First-principles data

With r2SCAN+rVV10, we obtain for butanethiol adsorbed on hydroxylated monoclinic ZrO2(-111), with 4.5 bridging OH per nm² (1.33 nm² cell) (remark: includes a rearrangement of the surface) a minimum S(molecule)–Zr(surface) distance of 2.84 Å, a minimum H(molecule)–O(surface) distance of 1.76 Å, an adsorption-induced elongation of the molecule's longest-stretched S-H bond of 3 % and a sum of the Bader net atomic charges over the adsorbed molecule of 0.04 e.